Crystal & Case & Method & Remark & Result \\
\hline
the aqueous cleavage of the Zn-O bond of Zn(OH)(H2O)2-OZn(OH)(H2O)2 (a cluster model of an oxide of In, Ga, Zn or Sn, such as IGZO or ITO) by HF2⁻ with NH4⁺ & 3 further explicit waters, etchant at 1 mol/L, its parts already together, a path on which the metal first binds the new group & r2SCAN-D4/SMD//B3LYP-D4 & this method missed its lab check; includes the metal's uptake of water; the metal may hold too few waters; forms with a further bridge, which can be much lower, were left out & G(reactant complex) − G(separated reactants) at 25 °C -43.8 kJ/mol; Gibbs free energy of the first transition state (Zn-F bond formation) relative to the separated reactants at 25 °C -31.9 kJ/mol; ΔG‡(TS2) with respect to the separated reactants for Zn–O bond scission at 25 °C -20.9 kJ/mol; relative free energy of the product complex (PC) at 25 °C, with the sum of the isolated reactants set to zero -37.3 kJ/mol \\
the aqueous oxidation of the Si-Si bond of SiHF2-SiH3 (a cluster model of silicon) by H2SO5 & 3 further explicit waters, etchant at 1 mol/L, its parts already together, multistep oxidation & ωB97M-V/C-PCM//B3LYP-D4 & this method missed its lab check & G(reactant complex) − G(separated reactants) at 25 °C 31.2 kJ/mol; ΔG$_{IM}$ relative to the sum of the isolated reactants (adduct intermediate, T = 25 °C) 68.3 kJ/mol; TS2 free energy relative to the sum of the isolated reactants (Si-O forms as Si-Si and O-O break with H transfer, T = 25 °C) 89.1 kJ/mol; relative free energy of the product complex (PC) at 25 °C, with the sum of the isolated reactants set to zero -526.9 kJ/mol \\
aqueous reaction of water with the SiGe model cluster Si(OH)F$_2$-GeH$_3$ that breaks the Si–Ge bond & +3 explicit H2O, pure H2O, associative & ωB97M-V/SMD//B3LYP-D4 & this method missed its lab check & G(reactant complex) − G(separated reactants) at 25 °C 14.7 kJ/mol; G(TS1) − ΣG(isolated reactants) at 25 °C (Si–O bond formation and 2 H transfers) 51.5 kJ/mol; ΔG of the first intermediate (adduct) vs. separated reactants at 25 °C 32.6 kJ/mol; ΔG‡(TS2) with respect to the separated reactants for Si–Ge bond scission at 25 °C 69.6 kJ/mol; Gibbs energy of the 2nd intermediate with respect to the infinitely separated reactants at 25 °C (bond ruptured, new group attached to the centre) 53.3 kJ/mol; relative free energy of the product complex (PC) at 25 °C, with the sum of the isolated reactants set to zero -89.4 kJ/mol \\
the aqueous cleavage of the Si-O bond of SiF-O at a corner of the prism Si6O9, on the edge between its two triangles, whose other corners bear H (a cluster model of SiO2) by OH⁻ & 3 further explicit waters, etchant at 1 mol/L, associative path & ωB97M-V/SMD//B3LYP-D4 & this method missed its lab check & G(reactant complex) − G(separated reactants) at 25 °C 38.7 kJ/mol; ΔG‡(TS1) vs. separated reactants (Si–O formation + H transfer, 25 °C) 46.8 kJ/mol; ΔG$_{IM}$ relative to the sum of the isolated reactants (adduct intermediate, T = 25 °C) -49.1 kJ/mol; ΔG‡(TS2) with respect to the separated reactants for Si–O bond scission at 25 °C -2.8 kJ/mol; relative free energy of the product complex (PC) at 25 °C, with the sum of the isolated reactants set to zero -44.7 kJ/mol \\
hafnium silicate model compound SiF$_3$-OHf(OH)$_3$ undergoing Si–O rupture through acidic hydrolysis with H$_3$O⁺ in aqueous medium & associative pathway, 3 additional explicit waters, etchant concentration 1 mol/L & PBE0-D3(BJ)/SMD//B3LYP-D4 & this method missed its lab check; includes the metal's uptake of water; the metal may hold too few waters; forms with a further bridge, which can be much lower, were left out & G(reactant complex) − G(separated reactants) at 25 °C -38.1 kJ/mol; ΔG‡(TS1) vs. separated reactants (Si–O formation + H transfer, 25 °C) -19.6 kJ/mol; ΔG of the first intermediate (adduct) vs. separated reactants at 25 °C -28.2 kJ/mol; Gibbs free energy of TS2 (2 H transfers) relative to the separated reactants at 25 °C 9.3 kJ/mol; Gibbs free energy of the second intermediate (adduct) relative to the separated reactants at 25 °C -15.6 kJ/mol; ΔG‡ for Si-O bond cleavage via TS3 measured from the separated reactants at 25 °C 1.9 kJ/mol \\
the aqueous cleavage of the Si-O bond of Si(OH)2-O in the ring Si(OH)2O(SiH2O) (a cluster model of strained SiO2) by HO2⁻ (keeping its O-O bond) & 3 further explicit waters, etchant at 1 mol/L, associative path & ωB97M-V/C-PCM//B3LYP-D4 & this method missed its lab check & G(reactant complex) − G(separated reactants) at 25 °C -32.4 kJ/mol; Gibbs free energy of the first transition state (Si-O bond formation) relative to the separated reactants at 25 °C 3.4 kJ/mol; ΔG$_{IM}$ relative to the sum of the isolated reactants (adduct intermediate, T = 25 °C) -53.8 kJ/mol; ΔG‡(TS2) with respect to the separated reactants for Si–O bond scission at 25 °C -52.4 kJ/mol; relative free energy of the product complex (PC) at 25 °C, with the sum of the isolated reactants set to zero -104.1 kJ/mol \\
H$_2$PO$_4$⁻ attack on a Si(CH$_3$)(OH)$_2$-NHSiH$_3$ cluster representing SiCN with Si–N bond rupture in aqueous medium & associative pathway, 3 additional explicit waters, etchant concentration 1 mol/L & ωB97M-V/C-PCM//B3LYP-D4 & this method missed its lab check & G(reactant complex) − G(separated reactants) at 25 °C 7.4 kJ/mol; Gibbs free energy of the first transition state (Si-O bond formation) relative to the separated reactants at 25 °C 70.8 kJ/mol; ΔG$_{IM}$ relative to the sum of the isolated reactants (adduct intermediate, T = 25 °C) 17.4 kJ/mol; ΔG‡(TS2) with respect to the separated reactants for Si–N bond scission at 25 °C 23.2 kJ/mol; relative free energy of the product complex (PC) at 25 °C, with the sum of the isolated reactants set to zero -7.3 kJ/mol \\
Mo–N bond cleavage in MoO$_2$(OH)-NHMoO$_2$OH (a cluster model of an oxidized molybdenum nitride surface) by H$_3$PO$_4$ in aqueous solution & extra explicit waters: 3, etchant: 1 M, path: new group binds to the metal first & ωB97M-V/C-PCM//B3LYP-D4 & this method missed its lab check; includes the metal's uptake of water; the metal may hold too few waters; forms with a further bridge, which can be much lower, were left out & G(reactant complex) − G(separated reactants) at 25 °C -27.5 kJ/mol; Gibbs free energy of the first transition state (Mo-O bond formation) relative to the separated reactants at 25 °C -5.2 kJ/mol; relative Gibbs energy of intermediate 1 (bond intact, new group other than H2O on the metal center, 25 °C, separated reactants = 0) -22.9 kJ/mol; free energy of intermediate 2, with the bond unbroken and a new non-aqua ligand on the metal centre, relative to the isolated reactants at 25 °C -69.4 kJ/mol; relative free energy of the product complex (PC) at 25 °C, with the sum of the isolated reactants set to zero -88.3 kJ/mol \\
Zr–N bond cleavage in ZrF$_3$-NH$_2$ (a cluster model of an oxidized zirconium nitride surface) by HF in aqueous solution & extra explicit waters: 3, etchant: 1 M, path: new group binds to the metal first & PBE0-D3(BJ)/SMD//B3LYP-D4 & this method missed its lab check; includes the metal's uptake of water; the metal may hold too few waters & G(reactant complex) − G(separated reactants) at 25 °C -130.7 kJ/mol; ΔG‡(TS1) vs. separated reactants (Zr–F formation + H transfer, 25 °C) -88.1 kJ/mol; G$_{rel}$ of the intermediate after coordination of a new non-water ligand to the metal and before bond cleavage (25 °C, reference: separated reactants) -163.3 kJ/mol; ΔG‡(TS2) with respect to the separated reactants for Zr–N bond scission at 25 °C -117.4 kJ/mol; relative free energy of the product complex (PC) at 25 °C, with the sum of the isolated reactants set to zero -168.1 kJ/mol \\
cleavage of the Si–O bond by HF in water for the SiF$_3$-OSiH$_3$ cluster model of SiO$_2$ & no further explicit waters, etchant at 1 mol/L, associative path & ωB97M-V/SMD//B3LYP-D4 & this method missed its lab check & G(reactant complex) − G(separated reactants) at 25 °C 13.9 kJ/mol; ΔG‡(TS1) vs. separated reactants (Si–F formation + H transfer, 25 °C) 102.0 kJ/mol; ΔG$_{IM}$ relative to the sum of the isolated reactants (adduct intermediate, T = 25 °C) 16.3 kJ/mol; relative free energy of the product complex (PC) at 25 °C, with the sum of the isolated reactants set to zero 18.2 kJ/mol \\
aqueous cleavage of the Si-Si bond of SiH(OH)-SiH$_2$ in the ring SiH(OH)(SiH$_2$)$_5$ (a cluster model of amorphous silicon) by HF$_2$⁻ & associative pathway, 3 additional explicit waters, etchant concentration 1 mol/L & LC-ωPBE-D3(BJ)/SMD//B3LYP-D4 & this method missed its lab check & G(reactant complex) − G(separated reactants) at 25 °C 23.1 kJ/mol; G(TS1) − ΣG(isolated reactants) at 25 °C (Si–F bond formation and 2 H transfers) 46.8 kJ/mol; ΔG of the first intermediate (adduct) vs. separated reactants at 25 °C 39.9 kJ/mol; G$_{rel}$ of the second TS (Si–Si bond rupture, 25 °C, zero at the isolated reactants) 77.1 kJ/mol; Gibbs energy of the 2nd intermediate with respect to the infinitely separated reactants at 25 °C (bond ruptured, new group attached to the centre) 73.5 kJ/mol; free energy of the third transition state (3 hydrogen transfers) relative to the isolated reactants at 25 °C 70.4 kJ/mol \\
aqueous cleavage of the Ge-N bond of Ge(OH)3-NHGeH3 (a cluster model of germanium oxynitride) by H2O2 (keeping its O-O bond) & associative pathway, 3 additional explicit waters, etchant concentration 1 mol/L & PBE0-D3(BJ)/SMD//B3LYP-D4 & this method missed its lab check & G(reactant complex) − G(separated reactants) at 25 °C 11.6 kJ/mol; G(TS1) − ΣG(isolated reactants) at 25 °C (Ge–O bond formation and 2 H transfers) 45.9 kJ/mol; ΔG of the first intermediate (adduct) vs. separated reactants at 25 °C -2.6 kJ/mol; Gibbs energy at 25 °C of the 2nd TS (Ge–O bond formation, 3 hydrogen transfers) minus that of the separated reactants 47.9 kJ/mol; Gibbs free energy of the second intermediate (adduct) relative to the separated reactants at 25 °C 26.3 kJ/mol; ΔG‡ for Ge-O bond cleavage via TS3 measured from the separated reactants at 25 °C 34.0 kJ/mol \\